We ran r2SCAN+rVV10 on rescaled r2SCAN geometries on interstitial boron (B_{i}) diffusion in Ru in P63/mmc, No. 194 (remark: the same calculation in r2SCAN missed its lab check on diffusivities) and found that its classical migration barrier in the [001] direction (no zero-point correction) is 1.76 eV and its E_m along [001] (incl. r2SCAN ZPE) is 1.74 eV.
When H_i defect in amorphous In-Ga-Zn oxide, cation ratio In:Ga:Zn = 5:1:3 (mean over 7 sites with 3 In around the hydroxyl's O, Fermi level at the conduction band minimum, against ½H2) is calculated with HSE06 (remark: a learned potential made the glass; not checked against measurements), the formation energy in charge state +1 is -0.88 eV.
When tetragonal P42/nmc ZrO2 with Ge substituting 6.25% of the cations (clamped to the polar phase's (111) plane at -3% biaxial strain, in its own lowest orientation, one quasi-random Zr30Ge2O64 cell) is calculated with r²SCAN (remark: the same calculation in r2SCAN+rVV10 missed its lab check; the tetragonal cell is distorted, and is tetragonal only on average), the mean static dielectric constant at fixed strain is 28.0, the static permittivity normal to the film at fixed strain, with its fourfold axis at about 55° to the film's normal is 27.5, the smallest principal component of the clamped static dielectric tensor is 18.0, the intermediate principal value of the clamped static dielectric tensor is 32.8 and the greatest principal value of the static relative permittivity tensor at zero strain change is 33.1.
We ran CCSD(T)//ωB97X-D3(BJ) on the addition channel of the gas-phase WO2Cl2 + HCl reaction leading to WO(OH)Cl3 (remark: not checked against measurements; part of the path wasn't followed, so the barrier may be higher; its basis overbinds saddles with such heavy atoms, so the barrier is probably too low) and found that its ΔH‡(298 K) relative to separated reactants on the singlet surface is 42.7 kJ/mol.
When O-site vacancy in the amorphous phase of Ga2O3 (mean over samples) is calculated with HSE06 (relaxed in HSE06) + transition-state theory with r2SCAN prefactors (remark: a learned potential made the glass; not checked against measurements), the common logarithm of the defect's diffusion coefficient in cm² s⁻¹, charge state +2, 100 °C is -24.2, the common logarithm of the defect's diffusion coefficient in cm² s⁻¹, charge state +2, 200 °C is -19.3, the common logarithm of the defect's diffusion coefficient in cm² s⁻¹, charge state +2, 300 °C is -16.2 and the common logarithm of the defect's diffusion coefficient in cm² s⁻¹, charge state +2, 400 °C is -14.0.
We ran a collision-limit estimate on ωB97M-V//PBE0-D3(BJ) on the gas-phase reaction TiCl → Ti + Cl (remark: not checked against measurements; a ground state's spin is unsure) and found that its upper bound on log10(k∞/s⁻¹) at 200 °C is -31.9, its upper bound on log10(k∞/s⁻¹) at 300 °C is -23.8 and its upper bound on log10(k∞/s⁻¹) at 400 °C is -18.0.
We ran HSE06 on fluorine in an interstitial position in B-Ta2O5 and found that its nearest-neighbor F-Ta distance (charge state -1) is 2.05 Å.
When a Cl atom (bonded to Zr, and to 2 Ni of the surface) of intact adsorbed ZrCl4 on bare NiSi (010) substrate (Pnma axes, b < a, c) (coverage 0.89 per nm²) is calculated with PBEsol ΔSCF on r2SCAN+rVV10 geometries (remark: its lab check passed, but had no case like this; the thin slab distorts; the surface is metastable, as it has a lower form; a bond of the surface opens), the BE(Cl 2p3/2) relative to the Fermi edge with single-line experimental calibration is 199.28 eV.
We ran r2SCAN with HSE06 band edges on Ca on Al's site in wurtzite AlN in P63mc (in the growth that favours it most, with chemical potentials relative to the elements of -1.15 eV for Ca and -2.23 eV for Al) (remark: not converged with the cell's size; not checked against measurements) and found that its formation energy E_f of the defect with charge -1 for a Fermi level at the top of the valence band is 4.80 eV and its E_form (E_F at midgap) is 2.00 eV.
We ran PBE0-D3(BJ)/SMD//B3LYP-D4 on Si-N bond breaking by acid hydrolysis (H3O⁺ in water, Si3N4 cluster model Si(NH2)(OH)2-NH2) (3 further explicit waters, etchant at 1 mol/L, associative path) (remark: this method missed its lab check) and found that its Gibbs free energy of the reactant complex relative to the separated reactants at 25 °C is -24.3 kJ/mol, its ΔG of TS1 for Si-O bond formation at 25 °C with respect to the separate reactants is 0.0 kJ/mol, its relative Gibbs energy of intermediate 1 (adduct, 25 °C, separated reactants = 0) is -21.7 kJ/mol, its second-intermediate free energy referenced to the free reactants (adduct, 25 °C) is -7.4 kJ/mol, its ΔG(INT3, adduct) vs. separated reactants at 25 °C is -73.9 kJ/mol and its TS4 Gibbs energy ΔG referenced to the separate reactants at 25 °C (Si–N bond rupture) is -41.0 kJ/mol.
We ran r²SCAN on molybdenum diffusing by the vacancy mechanism in Ti2AlN in P63/mmc, No. 194 (on Al's site, paired with a vacancy of Al) and found that its Bader charge on Mo in the most stable configuration is -1.64 e, its magnetic moment of Mo in the lowest-energy state is 0.02 μB, its defect relaxation volume in the ground state is -0.3 Å3, its closest Mo-Ti contact in the lowest-energy structure is 2.80 Å and its closest Mo-Al contact in the lowest-energy structure is 2.92 Å.
When chlorotrimethylsilane adsorbed on clean molybdenum (110) surface (1.12 nm² cell) is calculated with transition-state theory on optB88-vdW//r2SCAN+rVV10 (remark: not checked against measurements), the Arrhenius activation energy of molecular desorption at 250 °C is 0.67 eV, the log10 of the first-order rate constant for molecular desorption in s⁻¹ at 150 °C is 7.7, the log10 of the first-order rate constant for molecular desorption in s⁻¹ at 250 °C is 9.3, the log10 of the first-order rate constant for molecular desorption in s⁻¹ at 350 °C is 10.3 and the log10 of the first-order rate constant for molecular desorption in s⁻¹ at 450 °C is 11.0.